## B10 Co1 Th2 (Pbam)
r2SCAN results
wavelength of the reflectance dip: 570 nm
reflectance at the dip minimum: 36 %

## Al2 Ba1 Ge2 La1 (P-3m1)
r2SCAN results
wavelength of the reflectance dip: 490 nm
reflectance at the dip minimum: 39 %

## Ga2 Hf2 Ru3 (C2/m)
r2SCAN results
wavelength of the reflectance dip: 480 nm
reflectance at the dip minimum: 47 %

## Ba1 Mg1 Zn2 (Pnma)
r2SCAN results
wavelength of the reflectance dip: 410 nm
reflectance at the dip minimum: 56 %

## Al2 Cu1 Sr2 (Immm)
r2SCAN results
wavelength of the reflectance dip: 600 nm
reflectance at the dip minimum: 53 %

## Ca1 Ni1 (Pnma)
r2SCAN results
wavelength of the reflectance dip: 620 nm
reflectance at the dip minimum: 48 %

## La3 Pd20 Si6 (Fm-3m)
r2SCAN results
wavelength of the reflectance dip: 460 nm
reflectance at the dip minimum: 41 %

## Cu4 Mg1 Sb1 (F-43m)
r2SCAN results
wavelength of the reflectance dip: 520 nm
reflectance at the dip minimum: 57 %

## Ti6PtSe2 (P-62m)
r2SCAN results
wavelength of the reflectance dip: 430 nm
reflectance at the dip minimum: 52 %

## La3 Sb1 (Pm-3m)
r2SCAN+rVV10 results
wavelength of the reflectance dip: 450 nm
reflectance at the dip minimum: 39 %

## Ag1 Bi1 Mg3 (P2$_1$/m)
r2SCAN results
wavelength of the reflectance dip: 700 nm
reflectance at the dip minimum: 60 %

## Ca2 Ga5 Zn3 (Ibam)
r2SCAN results
wavelength of the reflectance dip: 450 nm
reflectance at the dip minimum: 56 %

## Be9 Hf1 Nb2 (R-3m)
r2SCAN results
wavelength of the reflectance dip: 480 nm
reflectance at the dip minimum: 48 %

## Ca3 Cu4 Sn4 (C2/m)
r2SCAN results
wavelength of the reflectance dip: 400 nm
reflectance at the dip minimum: 39 %

## Hf5 P8 Sc3 (R-3m)
r2SCAN results
wavelength of the reflectance dip: 630 nm
reflectance at the dip minimum: 31 %

## Sc3Ni2RhSn3 (P-62m)
r2SCAN results
wavelength of the reflectance dip: 430 nm
reflectance at the dip minimum: 44 %